Simulation summary

Q: What does PET-OMat-S (machine-learned potential) give for MgIn8 (space group I4/mmm, #139)?
A: The Hill shear modulus is 9.64 GPa, the isotropic Young's modulus in the Voigt–Reuss–Hill (VRH) scheme is 26.59 GPa, the single-crystal elastic constant C11 is 53.87 GPa, the single-crystal elastic constant C12 is 27.70 GPa, the single-crystal elastic constant C13 is 30.10 GPa and the single-crystal elastic constant C33 is 46.18 GPa.

Task: estimate the PET-MAD-S 1.6 (machine-learned potential) result for Mg2Cd3SeTe4 (space group R3m, #160).
Answer: Hill shear modulus 12.96 GPa, isotropic Young's modulus in the Voigt–Reuss–Hill (VRH) scheme 34.95 GPa, single-crystal elastic constant C11 59.42 GPa, single-crystal elastic constant C12 29.04 GPa, single-crystal elastic constant C13 26.15 GPa and single-crystal elastic constant C33 64.40 GPa

Task: estimate the DFT (PBEsol) result for Ta4SiCN2 (space group Pmm2, #25).
Answer: Hill shear modulus 128.6 GPa, isotropic Young's modulus in the Voigt–Reuss–Hill (VRH) scheme 333.2 GPa, Hill-averaged Poisson ratio 0.296, polycrystalline P-wave velocity 5.747 km s⁻¹, polycrystalline transverse sound velocity 3.096 km s⁻¹ and Θ_D (elastic) 446.4 K

Task: estimate the SevenNet-l3i5+D3(BJ) (machine-learned potential) result for Bi4Se4IBr2Cl (space group Cm).
Answer: Hill shear modulus 8.33 GPa, isotropic Young's modulus in the Voigt–Reuss–Hill (VRH) scheme 21.92 GPa, maximum zone-centre vibrational frequency of the computational cell 172.8 1/cm, alloy formation enthalpy from the Pm parent compounds Bi2Se2IBr and Bi2Se2BrCl 4.528 meV atom⁻¹ and Hill-averaged Poisson ratio 0.316